Simulation summary

Calculations on Mg2CdZnS4 (R3m) with PET-OMAD-S (machine-learned potential) yield a shear modulus (VRH average) of 43.25 GPa, a Young's modulus (Voigt–Reuss–Hill average) of 109.5 GPa, a C11 of 132.2 GPa, a C12 of 51.50 GPa, a C13 of 48.23 GPa and a C33 of 142.0 GPa. Calculations on RbGaH (R-3m) with GGA-PBEsol yield a shear modulus (VRH average) of 11.35 GPa, a Young's modulus (Voigt–Reuss–Hill average) of 27.72 GPa, a C11 of 44.90 GPa, a C12 of 10.98 GPa, a C13 of 7.11 GPa and a C33 of 20.64 GPa. Calculations on LiLaSe2 (R-3m) with SevenNet-l3i5 (machine-learned potential) yield a shear modulus (VRH average) of 11.48 GPa, a Young's modulus (Voigt–Reuss–Hill average) of 30.93 GPa, a C11 of 67.45 GPa, a C12 of 31.51 GPa, a C13 of 21.42 GPa and a C33 of 38.02 GPa. With PET-OMat-S (machine-learned potential), we obtain for InGa3S2Te4 (P1) a shear modulus (VRH average) of 14.58 GPa, a Young's modulus (Voigt–Reuss–Hill average) of 35.26 GPa, a Γ-point frequency of the computational cell's topmost phonon branch of 352.0 cm^-1, a ΔH_mix relative to Ga2STe2 (Cc) and In2STe2 (Cc) of 2.842 meV per atom, a Voigt-Reuss-Hill Poisson ratio ν_VRH of 0.209 and a longitudinal wave velocity of the polycrystalline aggregate of 2.896 km s⁻¹. With MACE-MPA-0+D3(BJ) (machine-learned potential), we obtain for MgCd3S2Te2 (Fmm2) a shear modulus (VRH average) of 13.07 GPa, a Young's modulus (Voigt–Reuss–Hill average) of 35.94 GPa, a Γ-point frequency of the computational cell's topmost phonon branch of 317.3 cm^-1, a Voigt-Reuss-Hill Poisson ratio ν_VRH of 0.375, a longitudinal wave velocity of the polycrystalline aggregate of 3.675 km s⁻¹ and a vt (polycrystal) of 1.644 km s⁻¹. Calculations on BeZn5S4Se2 (P3m1) with MACE-MPA-0+D3(BJ) (machine-learned potential) yield a shear modulus (VRH average) of 32.31 GPa, a Young's modulus (Voigt–Reuss–Hill average) of 85.21 GPa, a C11 of 123.5 GPa, a C12 of 62.93 GPa, a C13 of 45.89 GPa and a C33 of 149.1 GPa. With SG4, we obtain for In2GeTe (I-42d) a shear modulus (VRH average) of 18.41 GPa, a Young's modulus (Voigt–Reuss–Hill average) of 48.26 GPa, a C11 of 57.66 GPa, a C12 of 35.24 GPa, a C13 of 34.06 GPa and a C33 of 60.53 GPa. With PET-OMat-S (machine-learned potential), we obtain for ErZrTi2P2 (I4mm) a shear modulus (VRH average) of 76.70 GPa, a Young's modulus (Voigt–Reuss–Hill average) of 190.0 GPa, a C11 of 191.0 GPa, a C12 of 98.20 GPa, a C13 of 72.88 GPa and a C33 of 220.1 GPa. Calculations on MoTi3N4 (Pmmm) with MACE-MPA-0 (machine-learned potential) yield a shear modulus (VRH average) of 122.1 GPa, a Young's modulus (Voigt–Reuss–Hill average) of 320.8 GPa, a Voigt-Reuss-Hill Poisson ratio ν_VRH of 0.314, a longitudinal wave velocity of the polycrystalline aggregate of 8.411 km s⁻¹, a vt (polycrystal) of 4.381 km s⁻¹ and a θD from elastic constants of 685.6 K. With GFN1-xTB (tight binding), we obtain for Be2TeSe (Cmmm) a shear modulus (VRH average) of 50.55 GPa, a Young's modulus (Voigt–Reuss–Hill average) of 125.3 GPa, a Γ-point frequency of the computational cell's topmost phonon branch of 677.4 cm^-1, a ΔH_mix relative to BeSe (P42/mnm) and BeTe (P42/mnm) of 28.19 meV per atom, a Voigt-Reuss-Hill Poisson ratio ν_VRH of 0.239 and a longitudinal wave velocity of the polycrystalline aggregate of 5.655 km s⁻¹. Calculations on VMo3 (Fm-3m) with PET-OMat-S (machine-learned potential) yield a shear modulus (VRH average) of 92.31 GPa, a Young's modulus (Voigt–Reuss–Hill average) of 245.1 GPa, a C11 of 407.4 GPa, a C12 of 151.3 GPa, a C44 of 73.99 GPa and a Voigt-Reuss-Hill Poisson ratio ν_VRH of 0.327. With PET-MAD-S 1.6 (machine-learned potential), we obtain for BeGePAs (I212121) a shear modulus (VRH average) of 56.52 GPa, a Young's modulus (Voigt–Reuss–Hill average) of 135.8 GPa, a Γ-point frequency of the computational cell's topmost phonon branch of 565.3 cm^-1, a Voigt-Reuss-Hill Poisson ratio ν_VRH of 0.202, a longitudinal wave velocity of the polycrystalline aggregate of 6.029 km s⁻¹ and a vt (polycrystal) of 3.686 km s⁻¹. With MACE-MPA-0 (machine-learned potential), we obtain for FeCo3Ga4 (P4/mmm) a shear modulus (VRH average) of 71.88 GPa, a Young's modulus (Voigt–Reuss–Hill average) of 187.3 GPa, a C11 of 229.6 GPa, a C12 of 133.7 GPa, a C13 of 129.9 GPa and a C33 of 188.2 GPa. With PET-OMAD-S (machine-learned potential), we obtain for Li2HgSiSe4 (I-42m) a shear modulus (VRH average) of 13.60 GPa, a Young's modulus (Voigt–Reuss–Hill average) of 36.20 GPa, a C11 of 52.96 GPa, a C12 of 35.20 GPa, a C13 of 26.40 GPa and a C33 of 43.62 GPa. With PET-MAD-S 1.6 (machine-learned potential), we obtain for RaSnO3 (Pm-3m) a shear modulus (VRH average) of 91.46 GPa, a Young's modulus (Voigt–Reuss–Hill average) of 224.7 GPa, a C11 of 252.1 GPa, a C12 of 80.87 GPa, a C44 of 95.58 GPa and a Voigt-Reuss-Hill Poisson ratio ν_VRH of 0.229. Calculations on In5N2AsSb2 (Cm) with PET-MAD-S 1.6 (machine-learned potential) yield a shear modulus (VRH average) of 27.57 GPa, a Young's modulus (Voigt–Reuss–Hill average) of 72.70 GPa, a Voigt-Reuss-Hill Poisson ratio ν_VRH of 0.318, a longitudinal wave velocity of the polycrystalline aggregate of 4.061 km s⁻¹, a vt (polycrystal) of 2.096 km s⁻¹ and a θD from elastic constants of 241.0 K. With GGA-PBEsol, we obtain for NaCaSeCl (R3m) a shear modulus (VRH average) of 15.75 GPa, a Young's modulus (Voigt–Reuss–Hill average) of 39.89 GPa, a C11 of 59.04 GPa, a C12 of 20.33 GPa and a C13 of 16.45 GPa. With PET-OMAD-S (machine-learned potential), we obtain for ZrSiN2O (Cc) a shear modulus (VRH average) of 49.54 GPa, a Young's modulus (Voigt–Reuss–Hill average) of 133.7 GPa, a Voigt-Reuss-Hill Poisson ratio ν_VRH of 0.350, a longitudinal wave velocity of the polycrystalline aggregate of 7.785 km s⁻¹, a vt (polycrystal) of 3.741 km s⁻¹ and a θD from elastic constants of 504.2 K. Calculations on Rb4NaH5 (R-3m) with GGA-PBEsol yield a shear modulus (VRH average) of 7.50 GPa, a Young's modulus (Voigt–Reuss–Hill average) of 19.00 GPa, a C11 of 20.45 GPa, a C12 of 11.49 GPa and a C13 of 7.75 GPa. Calculations on LaCu2BiO2S2 (P4mm) with GGA-PBEsol yield a shear modulus (VRH average) of 40.25 GPa, a Young's modulus (Voigt–Reuss–Hill average) of 105.6 GPa, a C11 of 177.8 GPa, a C12 of 61.66 GPa and a C13 of 66.57 GPa. With PET-OMAD-S (machine-learned potential), we obtain for aluminum arsenate (F-43m) a shear modulus (VRH average) of 28.79 GPa, a Young's modulus (Voigt–Reuss–Hill average) of 79.12 GPa, a C11 of 124.5 GPa, a C12 of 95.20 GPa, a C44 of 45.18 GPa and a Voigt-Reuss-Hill Poisson ratio ν_VRH of 0.374. With PET-MAD-S 1.6 (machine-learned potential), we obtain for ScGaAl2N4 (Pm) a shear modulus (VRH average) of 88.29 GPa, a Young's modulus (Voigt–Reuss–Hill average) of 227.7 GPa, a Voigt-Reuss-Hill Poisson ratio ν_VRH of 0.289, a longitudinal wave velocity of the polycrystalline aggregate of 8.599 km s⁻¹, a vt (polycrystal) of 4.682 km s⁻¹ and a θD from elastic constants of 687.3 K. With GGA-PBEsol, we obtain for barium calcium tungstate (I4/m) a shear modulus (VRH average) of 50.02 GPa, a Young's modulus (Voigt–Reuss–Hill average) of 132.2 GPa, a C11 of 198.6 GPa, a C12 of 85.06 GPa, a C13 of 76.03 GPa and a C33 of 241.4 GPa. With MACE-MPA-0 (machine-learned potential), we obtain for NiZn2Si (I4/mmm) a shear modulus (VRH average) of 32.01 GPa, a Young's modulus (Voigt–Reuss–Hill average) of 88.64 GPa, a C11 of 194.7 GPa, a C12 of 131.1 GPa, a C13 of 78.68 GPa and a C33 of 191.4 GPa. Calculations on Al2SSe2 (Cm) with PET-OMAD-S (machine-learned potential) yield a shear modulus (VRH average) of 18.82 GPa, a Young's modulus (Voigt–Reuss–Hill average) of 46.79 GPa, a Voigt-Reuss-Hill Poisson ratio ν_VRH of 0.243, a longitudinal wave velocity of the polycrystalline aggregate of 4.000 km s⁻¹, a vt (polycrystal) of 2.329 km s⁻¹ and a θD from elastic constants of 269.1 K. Calculations on MoNi5 (P-62m) with EAM (force field) yield a shear modulus (VRH average) of 48.53 GPa, a Young's modulus (Voigt–Reuss–Hill average) of 131.5 GPa, a C11 of 245.5 GPa, a C12 of 159.9 GPa, a C13 of 74.05 GPa and a C33 of 258.4 GPa. Calculations on Hf3TiRh4P4 (P-43m) with PET-OMat-S (machine-learned potential) yield a shear modulus (VRH average) of 55.73 GPa, a Young's modulus (Voigt–Reuss–Hill average) of 149.9 GPa, a C11 of 210.1 GPa, a C12 of 136.9 GPa, a C44 of 73.91 GPa and a Voigt-Reuss-Hill Poisson ratio ν_VRH of 0.345. With r²SCAN, we obtain for titanium diselenide (Fd-3m) a shear modulus (VRH average) of 27.27 GPa, a Young's modulus (Voigt–Reuss–Hill average) of 68.47 GPa, a C11 of 73.92 GPa, a C12 of 33.03 GPa, a C44 of 33.07 GPa and a Voigt-Reuss-Hill Poisson ratio ν_VRH of 0.255. With GGA-PBEsol, we obtain for Cd3Sn (Pm-3m) a shear modulus (VRH average) of 7.77 GPa, a Young's modulus (Voigt–Reuss–Hill average) of 22.27 GPa, a C11 of 73.34 GPa, a C12 of 46.83 GPa, a C44 of 5.35 GPa and an isotropically averaged Drude plasma energy of 9.453 eV. Calculations on CdZnAl2In2O8 (Cm) with Hartree-Fock (remark: doubtful: this method may have relaxed the cell to another structure than the given one) yield a shear modulus (VRH average) of 62.30 GPa, a Young's modulus (Voigt–Reuss–Hill average) of 164.6 GPa, a Γ-point frequency of the computational cell's topmost phonon branch of 824.1 cm^-1 and a ΔH_mix relative to CdZnIn4O8 (R3m) and CdZnAl4O8 (R3m) of 68.90 meV per atom. Calculations on Ag2CuAl4 (P4/mmm) with PET-MAD-S 1.6 (machine-learned potential) yield a shear modulus (VRH average) of 29.09 GPa, a Young's modulus (Voigt–Reuss–Hill average) of 79.49 GPa, a C11 of 160.9 GPa, a C12 of 46.67 GPa, a C13 of 89.73 GPa and a C33 of 117.7 GPa. Calculations on CaAgCdSi2 (I-4m2) with MACE-MPA-0 (machine-learned potential) yield a shear modulus (VRH average) of 29.42 GPa, a Young's modulus (Voigt–Reuss–Hill average) of 77.17 GPa, a C11 of 113.6 GPa, a C12 of 31.79 GPa, a C13 of 50.79 GPa and a C33 of 125.8 GPa.